{"compound": "AgIn4 intermetallic", "space_group": "I4/m", "system": "(100) slab, film thickness 6.9 Å", "method": "PET-OMAD-S (machine-learned potential)", "γ_surf [J/m^2]": 0.41}
{"compound": "B2PSb", "space_group": "R3m", "system": "(11-20) slab, film thickness 10.4 Å", "method": "vdW-DF-cx", "remark": "doubtful: it includes the strain energy of another functional's geometry", "γ_surf [J/m^2]": 1.37}
{"compound": "yttrium palladium telluride Y5PdTe4", "space_group": "I4/m", "system": "(110) slab, film thickness 13.4 Å", "method": "HSE", "remark": "doubtful: it includes the strain energy of another functional's geometry", "γ_surf [J/m^2]": 0.52}
{"compound": "Pt5Cu intermetallic", "space_group": "Cmmm", "system": "(010) slab, film thickness 5.8 Å", "method": "GGA-PBEsol", "γ_surf [J/m^2]": 2.14}
{"compound": "hafnium zirconium nitride Hf6Zr2N", "space_group": "Fm-3m", "system": "(111) slab, film thickness 10.3 Å", "method": "MACE-MPA-0 (machine-learned potential)", "γ_surf [J/m^2]": 1.53}
{"compound": "Hf2RhAu3 intermetallic", "space_group": "P4mm", "system": "(110) slab, film thickness 9.8 Å", "method": "GGA-PBEsol", "γ_surf [J/m^2]": 1.54}
{"compound": "Au2SnBi", "space_group": "Pmmn", "system": "(100) surface, 8.8 Å film", "method": "GGA-PBEsol", "γ_surf [J/m^2]": 0.71}
{"compound": "Pd4CuIn", "space_group": "C2/m", "system": "(110) surface, 10.4 Å film", "method": "LDA", "remark": "doubtful: it includes the strain energy of another functional's geometry", "γ_surf [J/m^2]": 2.10}
{"compound": "W5Ag2", "space_group": "C2/m", "system": "(110) surface, 13.1 Å film", "method": "PET-MAD-S 1.6 (machine-learned potential)", "γ_surf [J/m^2]": 2.83}
{"compound": "Hf3SiC", "space_group": "Cmcm", "system": "(110) slab, film thickness 13.0 Å", "method": "r²SCAN+SOC", "remark": "doubtful: it includes the strain energy of another functional's geometry", "γ_surf [J/m^2]": 2.57}
{"compound": "V3Ru4Zn intermetallic", "space_group": "R-3m", "system": "(11-20) slab, film thickness 4.2 Å", "method": "WC", "remark": "doubtful: it includes the strain energy of another functional's geometry", "γ_surf [J/m^2]": 2.78}
{"compound": "Ca5Zn4Ga", "space_group": "P4/mmm", "system": "(101) surface, 14.2 Å film", "method": "HSE", "remark": "doubtful: it includes the strain energy of another functional's geometry", "γ_surf [J/m^2]": 0.81}
{"compound": "BaMgBi2 intermetallic", "space_group": "P4/nmm", "system": "(100) slab, film thickness 4.7 Å", "method": "GGA-PBEsol", "γ_surf [J/m^2]": 0.56}
{"compound": "barium strontium rhenium oxide Ba2SrReO6", "space_group": "C2/m", "system": "(010) slab, film thickness 11.9 Å", "method": "r²SCAN", "γ_surf [J/m^2]": 0.91}
{"compound": "Cs2TeCl4Br2", "space_group": "I4/mmm", "system": "(100) slab, film thickness 11.3 Å", "method": "PBEsol+D3(BJ)", "remark": "doubtful: it includes the strain energy of another functional's geometry", "γ_surf [J/m^2]": 0.22}
{"compound": "MnPt7Si2", "space_group": "I4/mmm", "system": "(100) surface, 3.9 Å film", "method": "GGA-PBEsol", "remark": "not the ground state", "γ_surf [J/m^2]": 2.06}
{"compound": "Ti2CrRh intermetallic", "space_group": "P4/mmm", "system": "(110) slab, film thickness 8.5 Å", "method": "r²SCAN", "γ_surf [J/m^2]": 2.09}
{"compound": "zirconium nitride Zr6N5", "space_group": "C2/m", "system": "(110) slab, film thickness 9.3 Å", "method": "PET-MAD-S 1.6 (machine-learned potential)", "γ_surf [J/m^2]": 2.50}
{"compound": "Pb5STe4", "space_group": "R-3m", "system": "(11-20) surface, 6.7 Å film", "method": "HSE", "γ_surf [J/m^2]": 0.45}
{"compound": "lead cadmium tin sulfide Pb2CdSn2S5", "space_group": "R-3m", "system": "(11-20) slab, film thickness 8.1 Å", "method": "r²SCAN+rVV10+SOC", "remark": "doubtful: it includes the strain energy of another functional's geometry", "γ_surf [J/m^2]": 0.33}
{"compound": "sodium indium selenide NaInSe2", "space_group": "R-3m", "system": "(11-20) slab, film thickness 7.9 Å", "method": "GGA-PBEsol", "γ_surf [J/m^2]": 0.33}
{"compound": "ordered Cd0.5Hg0.5S", "space_group": "P-4m2", "system": "(100) slab, film thickness 6.2 Å", "method": "Stillinger-Weber (force field)", "γ_surf [J/m^2]": 0.79}
{"compound": "Hf3Rh2CuGaAl2", "space_group": "Amm2", "system": "(010) slab, film thickness 6.2 Å", "method": "r²SCAN", "γ_surf [J/m^2]": 2.31}
{"compound": "MgPt5Al2", "space_group": "I4/mmm", "system": "(100) surface, 10.0 Å film", "method": "r²SCAN", "γ_surf [J/m^2]": 1.79}
{"compound": "ScFe4As2", "space_group": "P42/mnm", "system": "(100) surface, 6.9 Å film", "method": "r²SCAN", "remark": "doubtful", "γ_surf [J/m^2]": 1.45}
{"compound": "Ba6NO3F2", "space_group": "C2/m", "system": "(010) slab, film thickness 17.6 Å", "method": "r²SCAN+D3(BJ)-ATM", "γ_surf [J/m^2]": 0.54}
{"compound": "scandium germanide ScGe", "space_group": "I41/amd", "system": "(101) slab, film thickness 7.6 Å", "method": "HISS", "remark": "doubtful: it includes the strain energy of another functional's geometry", "γ_surf [J/m^2]": 1.43}
{"compound": "calcium manganese antimonide CaMnSb2", "space_group": "P4/nmm", "system": "(100) slab, film thickness 6.4 Å", "method": "HSE", "remark": "not the ground state; doubtful: it includes the strain energy of another functional's geometry", "γ_surf [J/m^2]": 1.08}
{"compound": "Hf2MoZn2 intermetallic", "space_group": "Cmmm", "system": "(100) slab, film thickness 7.3 Å", "method": "rev-vdW-DF2", "remark": "doubtful: it includes the strain energy of another functional's geometry", "γ_surf [J/m^2]": 2.02}
{"compound": "InAl2NAs2", "space_group": "Cm", "system": "(010) surface, 3.7 Å film", "method": "LDA", "remark": "doubtful: it includes the strain energy of another functional's geometry", "γ_surf [J/m^2]": 0.68}
{"compound": "silver oxide Ag3O4", "space_group": "P21/c", "system": "(010) slab, film thickness 9.2 Å", "method": "GGA-PBEsol", "γ_surf [J/m^2]": 1.07}
{"compound": "Hf2Zr7 intermetallic", "space_group": "P-62m", "system": "(10-10) slab, film thickness 14.9 Å", "method": "r²SCAN+SOC", "remark": "doubtful: it includes the strain energy of another functional's geometry", "γ_surf [J/m^2]": 1.83}